Computed values

At the r2SCAN+D3(BJ) level, Pt substituting for Cu in CaCu2Si in P63/mmc (1 in 16) shows an energy of substitution of -1.22 eV.
According to r2SCAN+rVV10, a Re substitutional on Sn in tetragonal strontium tin oxide (Sr$_{2}$SnO$_{4}$) in P4$_{2}$/ncm (1-in-4 replacement) has an energy of substitution of 1.33 eV.
According to PBEsol, a Co substitutional on Pt (next to 8 Al, 1 Cu, 4 Ni and 1 Pt) in monoclinic Pt$_{2}$Ni$_{3}$CuAl$_{6}$ intermetallic in Cm (1-in-6 replacement) has an energy of substitution of 0.79 eV.
According to r2SCAN-L, a Lu substitutional on Sc in rock-salt ScSe in Fm$\bar{3}$m (1-in-16 replacement) (remark: doubtful: it includes the strain energy of another functional's geometry) has an energy of substitution of 0.11 eV.
At the r2SCAN+rVV10 level, a Cu substitutional on Mg in monoclinic ordered Mg$_{0.25}$Zn$_{0.75}$S$_{0.25}$Se$_{0.75}$ in Cm (1-in-4 replacement) shows an energy of substitution of 3.18 eV.
According to PBEsol, an Au substitutional on Zn (site 1 of 2) in triclinic indium zinc bromide (InZnBr$_{3}$) in P1 (1-in-6 replacement) has an energy of substitution of 2.26 eV.
At the MS-PBEl level, a Se substitutional on O (site 1 of 3) in keatite (SiO$_{2}$) (1-in-24 replacement) (remark: doubtful: it includes the strain energy of another functional's geometry) shows an energy of substitution of 4.34 eV.
At the r2SCAN level, a Sn substitutional on Sb in tetragonal yttrium platinum antimonide (Y$_{2}$Pt$_{9}$Sb) in P4/mmm (1-in-4 replacement) shows an energy of substitution of -0.86 eV.
According to r2SCAN+SOC, a Zn substitutional on Al in monoclinic Pt$_{4}$Pd$_{3}$Al intermetallic in C2/m (1-in-4 replacement) (remark: doubtful: it includes the strain energy of another functional's geometry) has an energy of substitution of 1.39 eV.
According to r2SCAN, a carbon dopant on a zinc site in stannite-type Cu2ZnGeS4 (1/5 substitution) has an energy of substitution of 6.81 eV.
At the r2SCAN+SOC level, a Na substitutional on Ca in tetragonal CaFePN in P4/nmm (1-in-8 replacement) (remark: doubtful: it includes the strain energy of another functional's geometry) shows an energy of substitution of 2.27 eV.
According to r2SCAN, an I substitutional on Se in tetragonal beryllium zinc selenide (BeZnSe$_{2}$) in P$\bar{4}$m2 (1-in-16 replacement) has an energy of substitution of 3.03 eV.
At the SOGGA11 level, an Al substitutional on Ga (site 1 of 2) in monoclinic ordered In$_{0.75}$Ga$_{0.25}$As in Cm (1-in-6 replacement) (remark: doubtful: it includes the strain energy of another functional's geometry) shows an energy of substitution of -0.72 eV.
At the r2SCAN level, a P substitutional on O (site 1 of 2) in monoclinic sodium plutonium oxide (Na$_{5}$PuO$_{6}$) in C2/m (1-in-18 replacement) (remark: doubtful: it includes the strain energy of another functional's geometry) shows an energy of substitution of 6.11 eV.
According to optPBE-vdW, a Rb substitutional on Ba in cubic perovskite BaNbO$_{3}$ (1-in-8 replacement) (remark: doubtful: it includes the strain energy of another functional's geometry) has an energy of substitution of 1.26 eV.
At the BEEF-vdW level, a Cu substitutional on Ag in orthorhombic AgC$_{4}$N$_{3}$ in Ima2 (1-in-4 replacement) (remark: doubtful: it relaxed to a cell whose proportions differ from the given one's by over 8%) shows an energy of substitution of -0.40 eV.
At the HSE06 level, Ir substituting for Ni in Ni3Si in Pm-3m (1 in 24) shows an energy of substitution of 0.18 eV.
At the PBEsol level, Cs substituting for Ba in BaSn2Ge2 in I4/mmm (1 in 5) shows an energy of substitution of 1.17 eV.
At the MACE-MPA-0 (machine-learned potential) level, a Pt substitutional on Ir in tetragonal Ta$_{2}$NbIr intermetallic in P4$_{2}$/mmc (1-in-8 replacement) shows an energy of substitution of -0.01 eV.
According to PBEsol, a Mn substitutional on Sn in A15 Ta$_{3}$Sn (1-in-8 replacement) has an energy of substitution of 0.47 eV.
According to LDA, a N substitutional on As (site 2 of 5) in monoclinic In$_{2}$Ga$_{2}$BAs$_{5}$ in Cm (1-in-15 replacement) (remark: doubtful: it includes the strain energy of another functional's geometry) has an energy of substitution of 0.10 eV.
At the PET-OMat-S (machine-learned potential) level, a P substitutional on Se (2-fold site) in monoclinic PtTeSe$_{4}$ in C2/m (1-in-24 replacement) (remark: doubtful: it includes the strain energy of another functional's geometry) shows an energy of substitution of 0.33 eV.
At the PET-OMAD-S (machine-learned potential) level, a N substitutional on S (site 1 of 2) in tetragonal Y$_{4}$CS$_{3}$ in I4/mmm (1-in-12 replacement) shows an energy of substitution of 1.48 eV.
At the OFR2 level, a substitutional Ga atom in fcc Cu (1-in-27 replacement) (remark: doubtful: it includes the strain energy of another functional's geometry) shows an energy of substitution of -0.48 eV.
At the PBEsol+SOC level, Br substituting for Te (site 2 of 2) in ScTe in P63/mmc (1 in 16) shows an energy of substitution of 0.69 eV.
At the PET-MAD-S 1.6 (machine-learned potential) level, Pd substituting for Ag in Ba3Au3Ag2 in P21/m (1 in 8) shows an energy of substitution of -0.56 eV.
At the LDA level, Pd substituting for Cu in TiCu2Al in Fm-3m (1 in 16) (remark: doubtful: it includes the strain energy of another functional's geometry) shows an energy of substitution of -1.10 eV.
At the PET-OMat-S (machine-learned potential) level, an Er substitutional on Y (next to 1 Sn, 6 Y and 7 Zn) in rhombohedral Y$_{4}$Zn$_{3}$Sn intermetallic in R$\bar{3}$m (1-in-16 replacement) shows an energy of substitution of 0.05 eV.
At the r2SCAN+D3(BJ) level, a P substitutional on S (site 5 of 6) in rhombohedral magnesium cadmium zinc sulfide (Mg$_{3}$CdZn$_{2}$S$_{6}$) in R3m (1-in-18 replacement) (remark: doubtful: it includes the strain energy of another functional's geometry) shows an energy of substitution of 2.74 eV.
According to r2SCAN+rVV10, a Mg substitutional on Mn in cubic MnAl intermetallic in Pm$\bar{3}$m (1-in-16 replacement) has an energy of substitution of 1.02 eV.
At the HSE06 level, a Hf substitutional on Ba in rhombohedral BaBiO$_{3}$ in R$\bar{3}$ (1-in-8 replacement) (remark: doubtful: it includes the strain energy of another functional's geometry) shows an energy of substitution of -1.55 eV.
At the HSE06 level, an Au substitutional on Zn (site 1 of 2) in tetragonal ordered Cd$_{0.4}$Zn$_{0.6}$Se in I$\bar{4}$m2 (1-in-9 replacement) (remark: doubtful: it includes the strain energy of another functional's geometry) shows an energy of substitution of 2.77 eV.